Computed values

| Formula | Space group | Theory | Average distance from Bi to its 3 nearest neighbors [angstrom] | Average distance from Sb to its 3 nearest neighbors [angstrom] |
|---|---|---|---|---|
| CaBiSbO4 | Cm | PBEsol | 2.189 | 2.096 |